First-principles data

[BEEF-vdW] manganese gallate in C2/m, monoclinic (remark: not the ground state): mean electron mass = 0.29 m_e
[r²SCAN] strontium metavanadate(001) surface in C2/c, monoclinic, 5.6 Å thick: surface energy = 0.40 J/m2
[HSE] Rb4KF5 in Immm, orthorhombic, neutral F interstitial (F(i)), simulation box of 30 atoms: theoretical widest gap near the Fermi level = 4.521 eV, theoretical gap between filled and empty levels = 3.165 eV, net spin moment of the cell = 1 μB, largest spin moment on one atom = 0.522 μB
[optB86b-vdW] Y2Sc3InN6 in Pm, neutral Sc vacancy (site 1 of 3), 24-atom cell, from the pure elements (remark: doubtful: it includes the strain energy of another functional's geometry): defect formation energy = 9.01 eV
[r²SCAN] Ag8Ge(100) surface in I4/mmm, tetragonal, 12.9 Å thick: density of states within about 0.2 eV of the Fermi level = 0.274 states/eV per atom
[SevenNet-0 (machine-learned potential)] YBO2Se in Cmc21, orthorhombic: lowest optical phonon at the zone centre (negative if imaginary) = 76.80 cm⁻¹
[r²SCAN] InGa5P4As2 in Cm, Cd substituting for Ga (site 4 of 5), 1 in 15: lattice constant a = 14.83 Å, lattice constant b = 3.930 Å, lattice constant c = 9.479 Å, mean distance from the doped site to its 4 nearest neighbours = 2.572 Å, change in volume per atom = 1.001 %
[BEEF-vdW] Zr2Ta2Rh(110) surface in I4/mmm, tetragonal, 7.0 Å thick (remark: doubtful: it includes the strain energy of another functional's geometry): surface energy = 2.12 J/m2
[r²SCAN+rVV10+SOC] Pt3Pd2Zn4(11-20) surface in P-3m1, trigonal, 8.5 Å thick: density of states within about 0.2 eV of the Fermi level = 0.334 states/eV per atom
[HSE] Pb4Se3Te(100) surface in Imm2, orthorhombic, 9.3 Å thick: theoretical band gap = 0.89 eV
[HSE] BaInGaO4 in Imma (remark: doubtful: it includes the strain energy of another functional's geometry): energy of mixing from BaIn2O4 and BaGa2O4 in the Fd-3m structure = 2.370 meV/atom
[HSE] Mg6Rh2Pd(0001) surface in P-3m1, trigonal, 16.9 Å thick: work function = 3.15 eV
[HSE] Ba2PdAu3Zn4 in P-4m2, tetragonal, neutral Au on the Zn site (Au(Zn)) (site 3 of 3), simulation box of 30 atoms: density of states within about 0.4 eV of the Fermi level = 0.375 states/eV per atom
[GAM] La2YNi in Pnma, neutral La-on-Y antisite, 32-atom cell: theoretical gap between filled and empty levels = 0.000 eV
[DFT-LDA] Cs2KCdF6 in C2/m, monoclinic, neutral Cd interstitial (Cd(i)), 30-atom supercell, elemental reference states (remark: doubtful: it includes the strain energy of another functional's geometry): defect formation energy = -3.91 eV
[HSE] CsRbCdHgSb2 in P3m1, trigonal, neutral Rb vacancy (V(Rb)), 24-atom supercell, elemental reference states (remark: doubtful: it includes the strain energy of another functional's geometry): defect formation energy = 2.31 eV